Calculated properties

Formula  Symmetry  Method  Cohesive energy Ec [eV per atom]
MgGeO3  #11  AFQMC  5.121
BSeF  #38  AFQMC  4.468
PNO  #145  AFQMC  4.918
BeBa3N2O  #123  AFQMC  4.461
ordered Cs0.5RbK0.5S  #115  AFQMC  2.735
GaCu2BS4  #82  AFQMC  4.153
Ca2SeF2  P-3m1  AFQMC  4.968
ordered Ba0.5Ca0.5S  #166  AFQMC  4.846